Computed values

DFT (r2SCAN) run on Ba3Ge2 (barium germanide) [P43212] (remark: doubtful: it includes the strain energy of another functional's geometry) finished: formation energy per atom = -0.65 eV per atom
DFT (PBE) run on MnP-type ZrTe [Pnma], (100) surface, 14.8 Å film finished: mean density of states in a window of roughly ±0.2 eV centred on EF = 0.787 states/eV per atom